HgZn3Te4 (Amm2) was studied in hybrid DFT (HSE06), where its calculated bandgap equals 1.36 eV. Within HISS+SOC, V6CN2 (P-31m) (at the lattice parameters of Ta6CN2) is found to have a calculated bandgap of 0.00 eV. Within hybrid DFT (HSE06), InAl4P2As3 (R3m) is found to have a calculated bandgap of 1.40 eV. GaAl2P3 (Pmn21) was studied in hybrid DFT (HSE06), where its calculated bandgap equals 2.21 eV.